{"compound": "VW5Mo6", "space_group": "Immm", "method": "r2SCAN", "mean Bader basin volume (V) [Å³]": 10.6, "mean Bader basin volume (W) [Å³]": 16.6, "mean Bader basin volume (Mo) [Å³]": 15.5}